Calculated properties

Compound & Symmetry & System & Theory & Result \\
\hline
VAlGaInAs$_4$ & Pm, No. 6 & - & r²SCAN & volume per atom 24.4 Å^3/atom \\
GaZr$_3$ & Pm$\bar{3}$n, No. 223 & in the unit cell of Ti$_3$Ga & r²SCAN & electronic DOS in a window of about ±0.2 eV centered on the Fermi energy 0.970 states/eV per atom \\
BaNb2O6 & C2/m & - & r²SCAN & E$_{form}$ -3.14 eV per atom \\
AgCuCdSiS4 & I-4 & - & AM05 & computed lowest direct band-gap energy E$_{dir}$ 0.860 eV \\
CuNiIrBa & R3m, No. 160 & (0001) plane strained biaxially by +1.6%, remaining dimensions unchanged & PBEsol & lowest ω$_{opt}$(Γ) (< 0 if imaginary) 45.12 1/cm \\
SnHfSe$_2$Te$_2$ & C2/m, No. 12 & (100) plane strained biaxially by +2%, remaining dimensions unchanged & mBEEF & computed E$_{gap}$ 0.00 eV \\
PbZnSeTe & R3m & - & LDA & computed lowest direct band-gap energy E$_{dir}$ 1.055 eV \\
AlTa & P$\bar{6}$m2, No. 187 & - & LDA & Debye temperature (elastic) 386.2 K \\
ScK$_2$RbCl$_6$ & R$\bar{3}$, No. 148 & under uniaxial strain of +1.5% in the [11$\bar{2}$0] direction, other dimensions fixed & r²SCAN & mean distance to the closest neighbouring atom 2.708 angstrom; minimum distance from Cl to its nearest neighbors 2.505 angstrom; maximum first-shell bond length around chlorine 2.508 angstrom \\
SnAuSb & F$\bar{4}$3m, No. 216 & - & PBEsol & B$_0$ 79 GPa \\
SnSi3 & P-6m2 & +1% uniaxial strain along [0001], other dimensions held & LDA & electronic DOS in a window of about ±0.2 eV centered on the Fermi energy 0.115 states/eV per atom \\
In$_2$MgBa & Fm$\bar{3}$m, No. 225 & - & PET-OMAD-S (machine-learned potential) & aggregate compressional wave velocity V$_P$ 2.890 km s⁻¹; polycrystalline shear wave velocity 1.276 km s⁻¹; Debye temperature (elastic) 140.4 K \\